Computed values

Calculations on Al(N(CH3)2)2F* → Al(N(CH3)2)2* + F* on the Al/Rh-terminated RhAl(110) surface with harmonic transition-state theory on optB88-vdW//rev-vdW-DF2 (remark: the same calculation in rev-vdW-DF2 missed its lab check on barriers) yield a log10(k1/s⁻¹), forward step, T = 200 °C of 3.4, a log10(k1/s⁻¹), forward step, T = 300 °C of 5.3, a log10(k1/s⁻¹), forward step, T = 400 °C of 6.6, a log10 of the reverse reaction rate per site in s⁻¹ at unit coverages and 300 °C of 11.6 and a log10 γ at 300 °C, γ = reaction probability per gas-surface collision of 0.0.

With rev-vdW-DF2 on r²SCAN+rVV10 geometries, we obtain for the reaction Si-Si + HF → Si-F + H-Si of one molecule with one Si-Si bond in silicon-rich hydrogenated amorphous silicon nitride (SiN:H) with 13% H (modelled as Si52N56H16) (at one 2.44 Å bond picked for a low product, with the attacked Si bonded to 3 N and 1 Si, and the leaving Si to 3 N and 1 Si at angles of 90°, 114° and 119° to the bond) (remark: the same calculation in r2SCAN+rVV10 missed its lab check on reaction energies; the glass is a bond-switching model) an overall reaction energy from the free gas molecule and guest-free glass to the product (negative if downhill) of -1.37 eV.

Calculations on the reaction Ga* + BF3(g) → [1 B in Ga's place]* + GaF3(g) at a top Ga atom (originally bonded to 3 O) on bare (010) face of beta-phase Ga2O3 (in-plane supercell area: 1.37 nm2) with HSE06-D3(BJ)//r²SCAN+rVV10 (remark: not checked against measurements; the surface is metastable, as it has a lower form) yield a reaction energy of the conversion of 0.76 eV.

Calculations on HBr/t-WSi2(112) (Si-terminated) with optB88-vdW//rev-vdW-DF2 (remark: the same calculation in rev-vdW-DF2 missed its lab check on binding energies) yield a Gibbs adsorption energy within the harmonic approximation at 200 °C and 10 Pa of 0.67 eV, a Gibbs adsorption energy within the harmonic approximation at 300 °C and 10 Pa of 0.87 eV and a Gibbs adsorption energy within the harmonic approximation at 400 °C and 10 Pa of 1.07 eV.

With r²SCAN, we obtain for N_i defect in an MIM stack, Pt(111)/a-HfO2/Pt(111) (0.9 Å from the outermost atomic plane of the electrode at interface 1, 9.9×10¹³ cm⁻²) (remark: one site in one model; not checked against measurements) an E^f at EF of the metal electrode, vs. N2 molecules of 0.42 eV.

Calculations on substitutional N at the O site in a-InGaZnO with In:Ga:Zn = 2:3:1 (on the oxygen site formerly bound to gallium at 1.86 Å, zinc at 2.05 Å and indium at 2.10 and 2.30 Å) with HSE (remark: a learned potential made the glass; not checked against measurements, and a related check on crystals missed; one site in one model) yield a charge-state transition level (−/+) referenced to the VBM of 1.73 eV.

Calculations on an O vacancy near the interface of SiO2 on the polar faces of 4H-SiC (3.5 Å into the amorphous SiO2 from interface 1, the Si face, (0001), of 4H-SiC against SiO2, total charge 0, reaction: Si-Si + H2 → Si-H + H-Si) with HISS (remark: one path at one site in one model; not checked against measurements) yield an energy of the initial state with respect to the neutral site plus free H2 of 0.08 eV, an ETS relative to neutral site + H2(g) of 2.07 eV and an EFS relative to neutral site + H2(g) of -1.30 eV.

Calculations on an O atom (bonded to 2 Ga and 1 Zn; 3.44 Å from the defect) at an O vacancy holding one H (charge +1; as H on metal; the missing O was bonded to 1 In and 2 Zn; nearest metals Zn at 1.9 Å, In at 2.1 Å, Zn at 2.4 Å, Zn at 3.0 Å and Zn at 3.0 Å) in a-In–Ga–Zn–O with cation ratio In:Ga:Zn = 1:3:6 with r²SCAN (remark: such values missed their lab check; a learned potential made the glass) yield an oxygen-17 quadrupolar coupling C_Q of 5.49 MHz and an asymmetry parameter η of the electric field gradient tensor of 0.46.

With r²SCAN-D4/SMD//B3LYP-D4, we obtain for the aqueous cleavage of the Si-N bond of Si(NH2)2(OH)-N(SiH3)2 (a cluster model of silicon nitride) by H3PO4 (3 further explicit waters, etchant at 1 mol/L, associative path) (remark: this method missed its lab check; the change with temperature is unreliable; probably overstates the barrier, as another protonated group would leave first; ωB97M-V's Si-N barriers are far below those from measured etch rates) a log10 of the pseudo-first-order Eyring rate constant per bond in s⁻¹ at 80 °C and 1 mol/L etchant of 5.5 and a log10 of the pseudo-first-order Eyring rate constant per bond in s⁻¹ at 160 °C and 1 mol/L etchant of 6.8.

Calculations on gaseous SnF4(PMe3) (name: tetrafluoro(trimethylphosphine)tin) with ωB97M-V//ωB97X-D3(BJ) yield a cation relaxation energy (E_relaxed − E_neutral geometry) of -1.51 eV.

Calculations on a neutral P atom interacting with a neutral Pt atom in vacuum (lowest electronic state found, relative to the separated-atom limit) with scalar-relativistic r²SCAN (remark: not checked against measurements; lacks spin-orbit coupling, which matters here) yield a potential energy of interaction with the atoms 1.6 Å apart of 1.418 eV, a potential energy of interaction with the atoms 1.8 Å apart of -3.171 eV and a potential energy of interaction with the atoms 2 Å apart of -4.264 eV.

With r²SCAN+rVV10, we obtain for oxygen-deficient Lu-doped rutile TiO2 (2 Ti-site Lu and 1 O vacancy in 12 f.u.) (most favorable arrangement found, cell and ions relaxed, space group Pm, axes referred to ideal rutile, a ≤ b) (remark: not checked against measurements; the rutile cell can't hold a distortion that may lower it) a cell parameter a of 4.655 Å, a lattice constant b of 4.655 Å, a unit-cell edge length c of 3.058 Å, a cell volume per formula unit of 33.08 Å^3 and a max. cell-angle deviation from 90° of 3.4 deg.

With optB88-vdW//rev-vdW-DF2, we obtain for Al(CH3)2Cl_ads on copper (111) (remark: the same calculation in rev-vdW-DF2 missed its lab check) an adsorption energy E_ads (negative = bound) of -1.09 eV and a formation energy relative to Al(s), CH4(g), HCl(g) and H2(g) of -1.16 eV.

With HSE, we obtain for an O vacancy holding one H in amorphous In-Ga-Zn oxide (In:Ga:Zn = 5:1:3) (remark: a learned potential made the glass; not checked against measurements) a site-to-site variation (standard deviation) of the reaction energy per H, vacancy (q = 0) filled from H2 gas to give the filled vacancy (q = +1), Fermi level at CBM of 0.33 eV and a site-to-site variation (standard deviation) of the reaction energy per H, vacancy (q = +2) filled from H2 gas to give the filled vacancy (q = +1), Fermi level at CBM of 0.27 eV.

With r²SCAN on r²SCAN+rVV10 geometries, we obtain for a 180° ferroelectric domain wall lying in the (11-20) plane of wurtzite Al0.667Ga0.333N (a-plane (armchair) inversion domain boundary, one random occupation of 240 lattice sites) (remark: not checked against measurements) an areal energy density of the domain wall of 318 mJ/m² and a mean energy barrier for one-step propagation of a planar domain wall of 319 mJ/m².

Calculations on the reaction Hf(OtBu)4 → Hf(OtBu)3* + OtBu* (Hf(OtBu)4 = tetrakis(tert-butoxo)hafnium) at a full inhibitor layer of (dimethylamino)trimethylsilane (bound by SiMe3(NMe2) → SiC5H14N* + ½ H2; 1.9 per nm²), less one molecule per cell, on bare Ru(0001) (1.57 nm² cell, gas at 10 Pa) with transition-state theory on r²SCAN+rVV10 (remark: not checked against measurements; an unconfirmed saddle; the product can fall back, so it assumes a further step that takes 1 s; with estimated vibrations) yield a base-10 logarithm of the per-site net rate in s⁻¹ at 150 °C, assuming no competing reactions of -11.7, a base-10 logarithm of the per-site net rate in s⁻¹ at 250 °C, assuming no competing reactions of -12.9 and a base-10 logarithm of the per-site net rate in s⁻¹ at 350 °C, assuming no competing reactions of -13.6.

With r²SCAN, we obtain for substitutional Cl at the O site in a-InGaZnO with In:Ga:Zn = 1:3:2 (charge -1, as a chloride ion, with two electrons trapped near it, with Cl bonded to Ga at 2.36 Å, Zn at 2.79 Å) (remark: a learned potential made the glass; in a larger cell the conduction band may take its electrons; the ion has left its site, so it's more like an interstitial near a neutral vacancy) a maximum harmonic wavenumber ν̃_max of the defect atoms, host held fixed of 276 cm-1 and an AIM charge q(Cl) of that atom of -0.69 e.

Calculations on Mg2Ir5BeB2 (P4/mbm) (after r2SCAN structural relaxation) with r²SCAN with spin–orbit coupling yield an average Fermi velocity of 5.65 ×10⁵ m/s.

With r²SCAN, we obtain for interstitial H (H_i) diffusion in Al (Fm-3m) (remark: this method missed its lab check on activation energies) a 3D migration energy barrier Em without zero-point correction of 0.22 eV and an activation barrier for 3D migration including zero-point vibrational energy of 0.19 eV.

With DLPNO-CCSD(T)/CBS//B3LYP-D4 plus ωB97M-V/SMD solvation, we obtain for the aqueous-phase hydrolysis of the Si-O linkage by water in the Si(OH)F2-OSiH3 cluster representing SiO2 (model with 3 extra explicit waters, reacting associatively in pure water) (remark: this method missed its lab check) a Gibbs free energy of the reactant complex relative to the separated reactants at 25 °C of 16.7 kJ/mol, a ΔG‡(TS1) vs. separated reactants (Si–O formation, 25 °C) of 31.0 kJ/mol, a Gibbs free energy of the first intermediate (adduct) relative to the separated reactants at 25 °C of 23.9 kJ/mol, a relative Gibbs energy of the adduct INT2 (25 °C, separated reactants as zero) of 42.7 kJ/mol, a Gibbs energy ΔG of transition state 3 (hydrogen transfer step) with respect to infinitely separated reactants at 25 °C of 50.2 kJ/mol and a G_rel of the 3rd intermediate (adduct, T = 25 °C, zero at isolated reactants) of 48.2 kJ/mol.

Calculations on the reaction HCl(g) → HCl(surface, split or whole) on initially bare GaN(10-10), after adsorbing 3.0 HCl per nm² (0.99 nm² cell) with RPA@PBEsol//r²SCAN+rVV10 (remark: not checked against measurements) yield an integral reaction energy at this coverage, averaged from zero coverage of -3.02 eV.

With rev-vdW-DF2 on r²SCAN+rVV10 geometries, we obtain for one Na atom on free-standing monolayer h-BN with a four-atom hole (one N and its three neighbours) (remark: the same calculation in r2SCAN+rVV10 missed its lab check) an E_sheet + E_free atom − E_sheet+atom at the most stable site of 3.48 eV, an ETS − E_free atom for penetration through the sheet of -3.42 eV, an energy relative to an adatom on the pristine sheet at its deepest site of -3.32 eV and a transition-state energy for passing through the sheet, relative to an adatom on the pristine sheet of -3.27 eV.

Calculations on the gas-phase reaction ZnCl(OtBu) → ZnCl(OH) + Me2C=CH2 with transition-state theory on ωB97M-V//PBE0-D3(BJ) (remark: not checked against measurements) yield a log10 k_uni (s⁻¹) in the high-pressure limit at 200 °C of -13.4, a log10 k_uni (s⁻¹) in the high-pressure limit at 300 °C of -8.6 and a log10 k_uni (s⁻¹) in the high-pressure limit at 400 °C of -5.3.

Calculations on WF6 adsorbed on hydroxylated wurtzite ZnO(10-10), with 3.0 terminal OH, 3.0 bridging OH and 3.0 H2O per nm² (undissociated, 0.75 molecules/nm²) with r²SCAN+rVV10 (remark: not checked against measurements; a bond of the surface opens) yield an adsorption energy (negative if bound) of -1.82 eV.